Task: estimate the DFT (PBEsol) result for a (010)-oriented monoclinic TaO₂ surface (space group P2₁/c) (slab thickness = 4.8 Å).
Answer: electron affinity 4.35 eV

Q: What does DFT-LDA give for a (001)-oriented tetragonal CdSe surface (space group P4₂/mnm) (slab thickness = 6.5 Å)?
A: The electron affinity is 4.27 eV.
When CdSe (wurtzite, P63mc) is measured, the electron affinity is 4.95 eV (300 K).